{"formula": "α-cristobalite SiO2(101) with 4.9 Q3 silanols (single Si-OH) per nm²", "case": "reaction O-Ni(C5H5)* + H2 → O-NiH* + CpH (co-reactant's ligand exchange; following O-H* + NiCp2 → O-Ni(C5H5)* + CpH; the grafted Ni is bonded to one O of the surface), lateral cell area of 1.63 nm²", "xc": "RPBE//r2SCAN+rVV10", "remark": "r2SCAN+rVV10 missed its lab check on barriers; a spin crossing wasn't calculated", "activation energy from the adsorbed state [eV]": 0.92, "E_TS relative to separated reactants [eV]": 0.97, "E_a,rev (from adsorbed products) [eV]": 0.92, "overall kinetic barrier for reaction and desorption (largest cumulative climb between any state and a later one) [eV]": 1.54}
{"formula": "dimerized Ge(100)-(2×1) with one terminal Ge-Br bond per dimer atom", "case": "etch step (*Ge)GeBr3 + HBr(g) → *GeH + GeBr4(g) (HBr breaking the last Ge-Ge back bond; once the site has reacted with 2 HBr), 1.28 nm² slab model", "xc": "r2SCAN+rVV10", "remark": "this method missed its lab check on barriers; a barrierless path may exist; a higher saddle may lie on the way; includes the strain of a crowded layer; the saddle covers only a later part of the step", "activation energy from the adsorbed state [eV]": 0.63, "TS energy relative to isolated reactants [eV]": 0.44, "overall barrier height (greatest energy of any state above any preceding one, desorption steps included) [eV]": 0.63}
{"formula": "β-Si3N4(0001) functionalized with 6.0 NH2 and 6.0 NH per square nanometer", "case": "reaction N-Ta(NH2)(NMe2)3* + NH3 → N-Ta(NH2)2(NMe2)2* + HNMe2 (co-reactant's ligand exchange; following N-H* + Ta(NMe2)5 → N-Ta(NMe2)4* + HNMe2 and then N-Ta(NMe2)4* + NH3 → N-Ta(NH2)(NMe2)3* + HNMe2; the grafted Ta is bonded to one NH of the surface), lateral cell size 1.50 nm²", "xc": "r2SCAN+rVV10", "remark": "this method missed its lab check on barriers", "activation energy from the adsorbed state [eV]": 0.83, "TS energy relative to isolated reactants [eV]": 0.34, "activation barrier for the reverse reaction, starting from the adsorbed products [eV]": 0.38, "overall kinetic barrier (largest E_later − E_earlier over all pairs of states, counting desorption) [eV]": 0.83}
{"formula": "OH/H-terminated Si0.5Ge0.5(100) (OH on Si and H on Ge in each dimer, alternating sides of the row)", "case": "etch step (*GeH)(*Si)2Si(OH) + HF(g) + HF(g) → (*GeH)(*Si)2SiF + HF(g) + H2O(g) (HF replacing OH, with a second HF as the proton's relay), Si site with initial bond lengths Si–O 1.66 Å, Si–Si 2.35 and 2.36 Å, Si–Ge 2.47 Å, cleavage of the 1.66 Å bond, 1.22 nm² surface cell", "xc": "HSE06-D3(BJ)//r2SCAN+rVV10 with a CCSD(T) cluster correction", "remark": "r2SCAN+rVV10 missed its lab check on barriers; one random arrangement of the alloy", "activation energy from the adsorbed state [eV]": 1.17, "TS energy relative to isolated reactants [eV]": -0.09, "E_a,rev (from adsorbed products) [eV]": 1.01, "overall barrier height (greatest energy of any state above any preceding one, desorption steps included) [eV]": 1.17}
{"formula": "H-covered Si(001)-2×1 with rebonded SB steps", "case": "reaction SiH3(g) + H* → SiH4(g) (abstraction by a radical) at a surface Si atom that is rebonded to a step, 4.73 nm² cell", "xc": "HSE06-D3(BJ)//r2SCAN+rVV10", "remark": "r2SCAN+rVV10 missed its lab check on barriers; a barrierless path may exist; the surface has already gained unpaired spins", "activation energy from the adsorbed state [eV]": 0.60}
{"formula": "bare TiN(100)", "case": "reaction B2H6 → H* + B2H5* (dissociative adsorption), 1.16 nm² cell", "xc": "r2SCAN+rVV10", "remark": "this method missed its lab check on barriers; a lower path may exist", "activation energy from the adsorbed state [eV]": 1.56, "E_TS relative to separated reactants [eV]": 1.02, "ΔE‡_rev [eV]": 0.45, "ΔE‡_overall, largest rise from any state to a subsequent one [eV]": 1.56}
{"formula": "amorphous InGaZnO4 (6.9 OH/nm²)", "case": "etch step *In + *OH + HCl(g) + H2O(g) → *In-Cl + H2O(g) + H2O(g) (HCl turning OH into H2O, with H2O as the proton's relay, with its Cl going to In), A = 1.16 nm² per surface cell", "xc": "r2SCAN+rVV10", "remark": "not checked against measurements; a higher saddle may lie on the way; no saddle was found; one patch of a glass that a learned potential made; the barrier from the intact adsorbed state is unknown; the saddle covers only a later part of the step; the surface is metastable, as it has a lower form", "E_a from the initial state of the path [eV]": 0.00}